DFT results

Within HSE06, of the electrons alone, at long wavelengths, K₃As₄OBr₂Cl₄F₇ (space group P1) is found to have a birefringence of 0.220 and a refractive index of 1.584.
Sr₄BeSi₃B₂O₁₄ (space group P1) was studied in r2SCAN, of the electrons alone, at long wavelengths, where its birefringence equals 0.027 and its refractive index equals 1.705.
As measured, ZnGeP2 (I-42d) has a size of the birefringence of 0.04 (at 10600 nm) and a refractive index of 3.14 (at 2300 nm). Within r2SCANh, of the electrons alone, at long wavelengths, chalcopyrite ZnGeP₂ is found to have a birefringence of 0.030 and a refractive index of 3.125.
Within r2SCAN, of the electrons alone, at long wavelengths, Ba₃AlO₄F (space group I4/mcm) is found to have a birefringence of 0.013 and a refractive index of 1.871.
Within HSE06, on the structure from r2SCAN+U, of the electrons alone, at long wavelengths, Cu3VO6 (space group Cmc21) is found to have a birefringence of 0.491 and a refractive index of 2.183.
Within r2SCAN, of the electrons alone, at long wavelengths, In₃AsSe₃ (space group Cm) is found to have a birefringence of 0.124 and a refractive index of 2.824.
KNaNbOF₅ (space group Pna2₁) was studied in r2SCAN, of the electrons alone, at long wavelengths, where its birefringence equals 0.039 and its refractive index equals 1.458.
Within r2SCAN, of the electrons alone, at long wavelengths, YAl₃N₄ (yttrium aluminum nitride) (space group P6₃mc) is found to have a birefringence of 0.040 and a refractive index of 2.213.
Na₃Li₂Cu₃Ti₄O₁₂ (space group P1̄) was studied in r2SCAN+U, of the electrons alone, at long wavelengths, where its birefringence equals 0.301 and its refractive index equals 2.224.
Within r2SCAN, of the electrons alone, at long wavelengths, NaCuSiS3 (space group Cc) is found to have a birefringence of 0.079 and a refractive index of 2.345.
CuNbMoO6 (space group Cm) was studied in r2SCAN, of the electrons alone, at long wavelengths, where its birefringence equals 0.626 and its refractive index equals 2.951.
Gd5Sc3O12 (space group I212121) was studied in HSE06, on the structure from r2SCAN, of the electrons alone, at long wavelengths, where its birefringence equals 0.006 and its refractive index equals 1.959.
As measured, Na3PO4 (P-421c) has a refractive index of 1.508 (at 589 nm, greatest principal value). Na₃PO₄ (space group Pmn2₁) was studied in r2SCAN, of the electrons alone, at long wavelengths, where its birefringence equals 0.004 and its refractive index equals 1.473.
RaLa4Ti4O15 (space group P-3c1) was studied in r2SCAN, of the electrons alone, at long wavelengths, where its birefringence equals 0.117 and its refractive index equals 2.366.
Within HSEsol, of the electrons alone, at long wavelengths, NaThAgAs2 (space group P-3m1) is found to have a birefringence of 0.563 and a refractive index of 3.358.
Experiment gives WO3 (P21/c) a size of the birefringence of 0.42 (single crystal, 298 K, maximum birefringence, modified Chaulnes method) and a refractive index of 2.5 (single crystal, 298 K, mean of principal indices, modified Chaulnes method). pyrochlore WO₃ was studied in r2SCAN+U, of the electrons alone, at long wavelengths, where its birefringence equals 0.000 and its refractive index equals 2.254.